We ran hybrid DFT (HSE06) on a near-interfacial V_Si center in an Al₂O₃-on-Si(001) stack (3.0 Å into the Si from interface 2, the lower (001) face of Si against Al2O3, at a site bonded to 4 Si) (remark: one site in one model; this method missed its lab check) and found that its isotropic Si-29 hyperfine coupling of the atom with the most spin (charge state +1) is -299.8 MHz.
We ran hybrid DFT (HSE06) on a Ge vacancy near the interface of SiO2 on Si0.75Ge0.25(110) strained to Si (2.8 Å into the Si0.75Ge0.25 from interface 1, at a site bonded to 4 Si) (remark: one site in one model; this method missed its lab check) and found that its isotropic Si-29 hyperfine coupling of the atom with the most spin (charge state -1) is -338.6 MHz.